Calculated properties

r²SCAN+rVV10 predicts that As2Se2Te (#160) has a shear modulus of 22 GPa and a Young's modulus of 56 GPa.
r²SCAN+rVV10 gives La3AgSnS7 (lanthanum silver tin sulfide) (#173) a shear modulus of 32 GPa and a Young's modulus of 82 GPa.
HSE06 predicts that Lu2O2Se (lutetium oxyselenide) (#164) has a calculated band gap Eg of 3.03 eV.
DD-r²SCANH with spin-orbit coupling gives AsCdGaS (#31) a DD-r2SCANH minimum direct gap minus fundamental gap of 0.00 eV.
r²SCAN gives ScZr4N4 (scandium zirconium nitride) (#87) an rms group velocity of electrons at the Fermi energy of 4.65 10⁵ m/s, a ħω_p,a of 3.53 eV, a plasma frequency along the b axis of 3.53 eV and a Drude plasma frequency for E ∥ c of 4.77 eV.
r²SCAN+rVV10 gives the (0001) surface of GaTe (R3m) a surface energy of 0.12 J/m2.
r²SCAN+rVV10 gives ilmenite-type CuO3V (#148) a bulk modulus K of 178 GPa.
r²SCANh predicts that LiCaSb (lithium calcium antimonide) (#62) has an ε(0) of 16.1.